DFT results

* ligand exchange reaction [In(H2O)6]³⁺ + C3H6NO2⁻ → [In(C3H7NO2)(OH)(H2O)4]²⁺ + H2O in water, ligand, in any protonation state: β-alaninate: r2SCAN-D4/SMD//B3LYP-D4 with no outer waters (remark: the same calculation in ωB97M-V/SMD missed its lab check; the method's mean absolute error on like measurements is 8.8 log units) common logarithm of the equilibrium binding constant at 25 °C 21.3